DFT results

| crystal | space group | system | method | remark | result |
|---|---|---|---|---|---|
| BaCu₂Ga | R3̄m | - | DFT-r2SCAN | - | SC gap 0.13 meV; London magnetic penetration depth 47 nm; SC coherence length (ξ) 750 nm; renormalized Sommerfeld coefficient γ0(1 + λep) 6.3 mJ/(K² mol of formula units); electronic density of states N(EF) for both spin directions 0.44 per eV per atom; Drude plasma frequency 5.2 eV |
| tetragonal double perovskite Sr₂GaSbO₆ | - | free carriers (electrons) | r2SCAN + SOC | - | Seebeck coefficient at room temperature and a carrier concentration of 1e+18 cm⁻³ -339 μV/K; Seebeck coefficient at room temperature and a carrier concentration of 1e+19 cm⁻³ -156 μV/K; Seebeck coefficient at room temperature and a carrier concentration of 1e+20 cm⁻³ -43 μV/K |
| CaAs3 | P-1 | - | r2SCAN + SOC | The undoped crystal's own electrons and holes change the coefficient by 10 μV/K or more up to 10¹⁹ per cm³ at 300 K, up to 10²⁰ at 600 K and up to 10²⁰ at 900 K, and the second set's often at heavier doping and lower temperature too. Those values, of which some even have their sign reversed, hang on the overlap, and on giving electrons and holes the same relaxation time. r2SCAN can close a real gap | intrinsic thermopower at room temperature with a scattering rate proportional to the density of states -46 μV/K; intrinsic thermopower at 600 K with a scattering rate proportional to the density of states -81 μV/K; intrinsic thermopower at 900 K with a scattering rate proportional to the density of states -76 μV/K |
| CuGaTeS | Cc | free carriers (electrons) | HSE06 + SOC | - | largest ratio of power factor to scattering time at room temperature 5.9 ×10¹⁰ W/(m K² s); largest ratio of power factor to scattering time at 600 K 24 ×10¹⁰ W/(m K² s); largest ratio of power factor to scattering time at 900 K 46 ×10¹⁰ W/(m K² s) |